Compound; Case; Method; Remark; Shortest bond from adsorbate F to surface Hf [Å]; Largest change in C-F bond length on adsorption [Å]
hexafluorobutadiene adsorbed on hydroxylated monoclinic HfO2(-111), with 2.3 terminal OH, 2.3 bridging OH and 2.3 H2O per nm²; coverage 0.76 × 10¹⁴ cm⁻², molecular state; r2SCAN+rVV10; at best metastable, as a reacted form is lower in r2SCAN+rVV10; 2.61; 0.029